First-principles data

Q: What does GGA-PBEsol give for monoclinic (P21/c) HfO2 (clamped to the polar phase's (001) plane at +3% biaxial strain, in its own lowest orientation) (remark: not checked against measurements)?
A: The energy relative to the polar orthorhombic Pca2_1 film is -127.6 meV per formula unit.